Task: estimate the HSE06 result for K2IrF6 in P-3m1, trigonal.
Answer: theoretical Eg^dir 2.16 eV

Task: estimate the HSE06 result for AuSiF6 in P-1, triclinic.
Answer: theoretical Eg^dir 3.24 eV and theoretical band-gap energy (incl. SOC) 3.11 eV

Q: What does HSE06 give for LaHoH2I4 in P-6m2, hexagonal (remark: 4f levels left out)?
A: The theoretical Eg^dir is 3.64 eV, the theoretical band-gap energy (incl. SOC) is 3.43 eV and the theoretical lowest direct energy gap with spin–orbit effects is 3.53 eV.

Task: estimate the HSE06 result for BaAgSF in P4/nmm, tetragonal.
Answer: theoretical Eg^dir 2.52 eV and theoretical band-gap energy (incl. SOC) 2.52 eV

Task: estimate the r2SCAN result for Y5Re2O12 in C2/m, monoclinic.
Answer: theoretical Eg^dir 0.10 eV and theoretical band-gap energy (incl. SOC) 0.00 eV

Task: estimate the HSE06 result for MgAs2O4 in P42/mbc, tetragonal.
Answer: theoretical Eg^dir 4.16 eV and theoretical band-gap energy (incl. SOC) 4.15 eV

Task: estimate the r2SCAN result for MgH2 in Pbca, orthorhombic.
Answer: theoretical Eg^dir 2.58 eV

Task: estimate the HSE06 result for Li2PbPuCl8 in P-1, triclinic.
Answer: theoretical Eg^dir 1.92 eV